Computed values

| Crystal | Space group | Case | Method | Remark | Result |
|---|---|---|---|---|---|
| diffusion of the interstitial C along the Σ5 (310)[001] symmetric tilt grain boundary in CsCl-type NiAl | - | - | GGA-PBEsol | not checked against measurements | segregation energy from the same defect in bulk NiAl (negative if bound) -1.95 eV |
| anatase TiO<sub>2</sub> | I4<sub>1</sub>/amd, tetragonal | Cl<sub>i</sub> defect | r²SCAN with HSE06 band edges | a lower state may be missing; the host's gap is unsure | transition level above valence band (+3/+1) 1.71 eV; transition level below conduction band (+3/+1) 1.92 eV; transition level above valence band (+1/-1) 2.21 eV; transition level below conduction band (+1/-1) 1.42 eV |
| gas-phase reaction SiH3Ph → SiH2 + C6H6 | - | - | ωB97M(2)//PBE0-D3(BJ) | not checked against measurements | reaction enthalpy at 298 K 226.2 kJ/mol |
| monoclinic HfO2 | P21/c | As on Hf's site, net spin 1 μB at charge -4 and 0 μB at charge -5 | DD-r²SCAN | it has rearranged away from the named sites; one charge is never the lowest (negative U); such values missed their lab check | relaxation energy (charge -4, from the geometry of charge -5) 0.89 eV; Huang Rhys factor (charge -4, from the geometry of charge -5) 33; effective phonon energy (charge -4, along the -4/-5 configuration coordinate) 21 meV; relaxation energy (charge -5, from the geometry of charge -4) 0.89 eV; Huang Rhys factor (charge -5, from the geometry of charge -4) 32; effective phonon energy (charge -5, along the -4/-5 configuration coordinate) 21 meV |
| wurtzite AlN | P6<sub>3</sub>mc, hexagonal | Cr<sub>Al</sub> defect, 1 × 10^20 defects per cm^3, each with charge +1 and 2 unpaired electrons, no phonon scattering by free carriers | HSE06 (partly with r²SCAN force constants) + T-matrix and Boltzmann transport | the same calculation in r2SCAN missed its lab check on dopants that give free carriers; the defect's scattering is probably a little low; leaves out scattering by the defect's spin or reorientation | mean phonon-defect scattering rate (2 THz) 0.20 ns⁻¹; mean phonon-defect scattering rate (3 THz) 1.3 ns⁻¹; mean phonon-defect scattering rate (4 THz) 5.7 ns⁻¹; mean phonon-defect scattering rate (6 THz) 97 ns⁻¹; mean phonon-defect scattering rate (8 THz) 62 ns⁻¹; mean phonon-defect scattering rate (12 THz) 52 ns⁻¹ |
| α-cristobalite SiO<sub>2</sub>(101) slab with a surface concentration of 4.9 Cl atoms per nm² | - | etch step (*O)3SiCl + H2O(g) → (*O)3Si(OH) + HCl(g) (H2O replacing Cl), surface area of 1.63 nm² per cell | transition-state theory on ωB97M-V//r²SCAN+rVV10 with a CCSD(T) cluster correction | r2SCAN+rVV10 missed its lab check on barriers; a higher saddle may lie on the way | log10 of the rate of crossing the barrier in s⁻¹ (from the gas at 1 Torr, per free site, 25 °C) -11.0; log10 of the rate of crossing the barrier in s⁻¹ (from the gas at 1 Torr, per free site, 250 °C) -5.4; log10 of the rate of crossing the barrier in s⁻¹ (from the gas at 1 Torr, per free site, 600 °C) -2.3; log10 of the rate constant of crossing the barrier in s⁻¹ (from the adsorbed state, 25 °C) -5.1; log10 of the rate constant of crossing the barrier in s⁻¹ (from the adsorbed state, 250 °C) 1.9 |
| gaseous CoCp(CO)(NH3) | - | name: ammine(carbonyl)(cyclopentadienyl)cobalt | ωB97M-V//ωB97X-D3(BJ) | not checked against measurements; a ground state's spin is unsure | vertical ionization energy 6.23 eV; adiabatic ionization energy 5.79 eV |
| zircon-type HfSiO<sub>4</sub> | - | B<sub>Si</sub> defect, charge +1, spin 1, about C2v symmetry, nucleus: Hf with 8 O at 2.11 to 2.28 Å, 3.99 Å from the atom with the most spin | r²SCAN on HSE06 geometries | a lower, rearranged state exists; the isotropic part lacks core polarization | isotropic ¹⁷⁷Hf hyperfine coupling a -5.02 MHz; axial ¹⁷⁷Hf hyperfine coupling b (A∥ = a + 2b) 0.67 MHz |
| isolated Ca⁰–Cs⁰ atom pair | - | energies in the center-of-mass system, classical scattering by the repulsive branch of the lowest state identified | scalar-relativistic Hartree-Fock | not checked against measurements | momentum-transfer cross section (at 100 eV) 5.48 Å²; momentum-transfer cross section (at 300 eV) 3.11 Å²; momentum-transfer cross section (at 1000 eV) 1.50 Å²; momentum-transfer cross section (at 3000 eV) 0.741 Å² |
| a-InGaZnO<sub>4</sub> at a low density of 5.24 g/cm³ | - | nearest metal to an H on metal at an O vacancy holding two H (charge 0) | HSE06 on r²SCAN geometries | such values missed their lab check; a learned potential made the glass; most sites include a lasting rearrangement of the glass | size of the quadrupole coupling C_Q of ⁶⁷Zn (mean over 5 sites where that is Zn) 27.3 MHz; size of the quadrupole coupling C_Q of ⁶⁷Zn (lowest of 5 sites where that is Zn) 16.5 MHz; size of the quadrupole coupling C_Q of ⁶⁷Zn (highest of 5 sites where that is Zn) 35.0 MHz; scatter (1σ) of the size of the quadrupole coupling C_Q of ⁶⁷Zn (over 5 sites where that is Zn) 7.4 MHz |
| amorphous In-Zn oxide (In:Zn = 1:1) | - | Zn atom (bonded to 4 O; 2.43 Å from the defect) at interstitial H (charge -1; as a hydroxyl; nearest metals Zn at 2.2 Å, Zn at 2.4 Å, In at 2.6 Å, In at 2.6 Å and In at 2.7 Å) | r²SCAN | such values missed their lab check; a learned potential made the glass; metals trap two of the electrons, and in HSE06 such forms are almost never as stable as charge +1; includes a lasting rearrangement of the glass | quadrupole coupling C_Q of ⁶⁷Zn -17.5 MHz; field-gradient asymmetry η 0.25 |
| Ni | Fm-3m, cubic | shear plane (110), shear direction [1-10], remaining stresses zero | r²SCAN | the same calculation in PBEsol missed its lab check | ideal shear strength (first peak of the true stress) 9.03 GPa |